Computed values

BEuPt<sub>4</sub> (P6/mmm) by PBE+U => formation energy -0.65 eV per atom